I-Cu2WS4 in I-42m, tetragonal | HSE06 hybrid DFT | calculated min. direct gap: 2.80 eV
CaSn2Br6 in P-31m, trigonal | r2SCAN meta-GGA | electronic dielectric permittivity εel (r2SCAN meta-GGA): 4.45
2H-LiNbSe2 in P63/mmc | HSE06 hybrid DFT | calculated electronic band gap: 1.02 eV
Ba2MgAl3 in R-3m, rhombohedral | r2SCAN meta-GGA | theoretical density: 3.84 g/cm3 | energy above the convex hull of competing phases: 62 meV per atom | atomization energy per atom: 2.95 eV/atom | Fermi-level density of states: 0.61 per eV per atom
Na2Li2BaP2 in R-3m | r2SCAN+rVV10 | theoretical density: 2.78 g/cm3 | atomization energy per atom: 2.93 eV/atom
NaCuHfSe2S in Cmcm, orthorhombic | r2SCAN, averaged at 300 K | average effective mass of holes: 0.54 mₑ
ordered Cs1.5K0.5TeO3 in P-3m1, trigonal | r2SCAN+rVV10 | cell volume per atom: 24.0 Å3/atom
TaNbO4Br2 in Pm | HSE06+D3 | total magnetic moment per atom: 0.00 μB per atom
LiBi2 in P4/mmm | r2SCAN+rVV10 | theoretical density: 8.77 g/cm3 | atomization energy per atom: 2.47 eV/atom | Fermi-level density of states: 0.38 per eV per atom
Ra2P2S6 in P-1, triclinic | r2SCAN+rVV10 | mean refractive index change per unit pressure: 41.16 10⁻³ per GPa | maximum acousto-optic figure of merit M2 for longitudinal waves: 114.5 10⁻¹⁵ s³/kg | max. Brillouin FOM (n⁷p²/ρv): 1428 10⁻⁹ m² s/kg
Li3TlF6 in R3 | HSE06 hybrid DFT | calculated electronic band gap: 5.24 eV
LiSiS in P-3m1, trigonal | the Wannier-Mott model (on r2SCAN's masses and permittivity) | Wannier exciton Bohr radius aX: 24.7 angstrom | exciton binding energy in the hydrogenic Wannier model: 0.045 eV
CuNi4O5 in I4/m, tetragonal | r2SCAN meta-GGA | cell volume per atom: 9.1 Å3/atom
AgF3 in P2_12_12_1, orthorhombic | r2SCAN+rVV10 | total magnetic moment per atom: 0.00 μB per atom
Pr4Sc5Rh7O24 in P21/c | HSE06 hybrid DFT (remark: 4f levels left out) | calculated min. direct gap: 2.51 eV
B2 YIr in Pm-3m | r2SCAN, from the Fermi surface | mean plasma frequency: 3.70 eV
Li4CaAs2 in P6_3/mmc, hexagonal, temperature: 600, bands: hse06, doping: 20 | Boltzmann transport at a constant relaxation time (r2SCAN's bands fitted to HSE06's, with spin-orbit coupling) | p-type Seebeck coefficient S (CRTA, p = 10²⁰ cm⁻³, T = 600 K): 168 μV/K | p-type conductivity mass at 600 K and a doping level of 10²⁰ cm⁻³: 0.81 mₑ | complexity factor (p-type, 10²⁰ carriers/cm³, 600 K): 0.9 | (S²σ)_max for hole doping (CRTA, τ = 10 fs, T = 600 K): 15.7 μW/(cm K²) | maximum p-type power factor along the best axis at 600 K (τ = 10 fs): 18.7 μW/(cm K²) | p-type power factor anisotropy at 600 K (best-axis peak over worst-axis value at the same doping): 1.7
Cu2ScInO4 in R-3m, rhombohedral | r2SCAN meta-GGA | total magnetic moment per atom: 0.00 μB per atom
Ba2FeIO6 in Cm | r2SCAN meta-GGA | formation energy: -1.84 eV/atom
AgI in P6_3mc, hexagonal | r2SCAN+rVV10 | calculated electronic band gap: 1.88 eV; vs lab value: AgI (phase not stated): band gap = 2.8 eV (298 K)
HfVH3 in P4/nmm, tetragonal | r2SCAN meta-GGA | cell volume per atom: 8.3 Å3/atom
ZrTa2AlC2 in P6_3/mmc, hexagonal | r2SCAN, for the best-conducting or the mean polarisation (remark: above a zero of ε1 at 0.96 eV that is too damped to count) | lowest plasmon energy (best-conducting or mean polarization): 21.45 eV
Mg3Pt3Ge2Sb in I-4m2, tetragonal, compare: mixture | BEEF-vdW against the same mixture | ΔE vs. competing-phase mixture (BEEF-vdW): 34 meV per atom
Ba2Pt in R-3m, rhombohedral | r2SCAN meta-GGA | Drude plasma frequency calculated with r2SCAN: 2.60 eV | line resistivity at 8 nm linewidth and 300 K (square cross-section, r2SCAN): 56.6 micro-ohm cm | Ziman resistivity ρe-ph at T = 77 K (r²SCAN): 5.01 micro-ohm cm | phonon-limited (1/ρ)(dρ/dT) at T = 300 K from r2SCAN: 0.339 % per K | Drude momentum relaxation time at T = 300 K calculated with r²SCAN: 33.3 fs | ratio of the resistivity along the least conductive direction to that along the most conductive: 1.15